| Compound | Space group | Functional | Remark | Result | experiment |
|---|---|---|---|---|---|
| rhombohedral GaVF₆ | R3̄ | r2SCAN+U and HSE06 | - | ion-clamped dielectric constant 2.30; ionic permittivity 3.80; refractive index (RI) 1.52; Δn 0.009; below-gap reflectance 0.042; electronic polarizability volume 6.94 Å³ per formula unit | - |
| monoclinic niobium dioxide (NbO₂) | P2₁/c | DFT (r2SCAN) | - | ion-clamped dielectric constant 13.7; ionic permittivity 22.2; refractive index (RI) 3.70; Δn 1.276; below-gap reflectance 0.330; electronic polarizability volume 7.00 Å³ per formula unit | NbO2 (low-temperature tetragonal, I41/a): electronic permittivity 7.4 (along c, 298 K, IR reflectance oscillator fit) |
| monoclinic Mg₂ZnO₃ | Cc | hybrid DFT (HSE06) | - | ion-clamped dielectric constant 3.04; refractive index (RI) 1.74; Δn 0.005; below-gap reflectance 0.074; electronic polarizability volume 6.86 Å³ per formula unit | - |
| triclinic Mg₃Fe₃(PO₄)₄ | P1 | hybrid DFT (HSE06) | - | ion-clamped dielectric constant 2.59; refractive index (RI) 1.61; Δn 0.043; below-gap reflectance 0.054; electronic polarizability volume 26.8 Å³ per formula unit | - |
| NaCaSiO3(OH) | P21 | hybrid DFT (HSE06) | - | ion-clamped dielectric constant 2.55; refractive index (RI) 1.60; Δn 0.041; below-gap reflectance 0.053; electronic polarizability volume 7.55 Å³ per formula unit | - |
| CsAgF3 | I4/mcm | PBEsol+U | - | ion-clamped dielectric constant 5.17; ionic permittivity 4.76; refractive index (RI) 2.27; Δn 0.808; below-gap reflectance 0.151; electronic polarizability volume 12.4 Å³ per formula unit | - |
| monoclinic Cu₂(AsO₄)Cl | P2₁/m | hybrid DFT (HSE06) | - | ion-clamped dielectric constant 3.63; refractive index (RI) 1.90; Δn 0.078; below-gap reflectance 0.097; electronic polarizability volume 12.5 Å³ per formula unit | - |
| trigonal Sr₃TeS₂ | P3̄m1 | hybrid DFT (HSE06) | - | ion-clamped dielectric constant 4.67; refractive index (RI) 2.16; Δn 0.023; below-gap reflectance 0.135; electronic polarizability volume 23.8 Å³ per formula unit | - |
| rhombohedral MoTeS | R3m | hybrid DFT (HSE06) | - | ion-clamped dielectric constant 14.1; refractive index (RI) 3.76; Δn 1.502; below-gap reflectance 0.336; electronic polarizability volume 12.4 Å³ per formula unit | - |
| NaVO2F2 | P21 | hybrid DFT (HSE06) | - | ion-clamped dielectric constant 2.99; refractive index (RI) 1.73; Δn 0.458; below-gap reflectance 0.072; electronic polarizability volume 7.24 Å³ per formula unit | - |
| tetragonal BaYS₂F | P4/mmm | r2SCAN and r2SCAN+rVV10 | - | ion-clamped dielectric constant 4.53; refractive index (RI) 2.13; Δn 0.247; below-gap reflectance 0.130; electronic polarizability volume 15.8 Å³ per formula unit; highest infrared-active longitudinal optical mode frequency 518 1/cm | - |
| triclinic InAsO₄·H₂O | P1̄ | DFT (r2SCAN) | - | ion-clamped dielectric constant 3.12; ionic permittivity 4.78; refractive index (RI) 1.77; Δn 0.033; below-gap reflectance 0.077; electronic polarizability volume 9.79 Å³ per formula unit | - |
| monoclinic barium hexahydroxocuprate(II) (Ba₂Cu(OH)₆) | P2₁/c | r2SCAN and HSE06 | - | ion-clamped dielectric constant 2.99; ionic permittivity 7.85; refractive index (RI) 1.73; Δn 0.032; below-gap reflectance 0.071; electronic polarizability volume 15.5 Å³ per formula unit | - |
| hexagonal Pb₇Br₂F₁₂ | P6̄ | DFT (r2SCAN) | has imaginary modes | ion-clamped dielectric constant 3.86; refractive index (RI) 1.97; Δn 0.057; below-gap reflectance 0.106; electronic polarizability volume 43.4 Å³ per formula unit; highest infrared-active longitudinal optical mode frequency 349 1/cm | - |
| triclinic Gd₂Cu(SO₄)₂(TeO₃)₂ | P1̄ | hybrid DFT (HSE06) | - | ion-clamped dielectric constant 3.32; refractive index (RI) 1.82; Δn 0.115; below-gap reflectance 0.085; electronic polarizability volume 29.8 Å³ per formula unit | - |
| orthorhombic Ag₅PS₄Cl₂ | Amm2 | DFT (r2SCAN) | - | ion-clamped dielectric constant 5.70; ionic permittivity 6.90; refractive index (RI) 2.39; Δn 0.126; below-gap reflectance 0.168; electronic polarizability volume 37.7 Å³ per formula unit | - |